Crystal	Method	Remark	Young's modulus [GPa]	Mean coordination	Mean bond length [Å]	Formation energy [eV/atom]	Pressure [GPa]
amorphous BCH (atomic ratio B:C:H = 10:58:32, 2.536 g/cm3)	r2SCAN+rVV10	a learned potential made the glass	397	3.81	1.532	0.330	23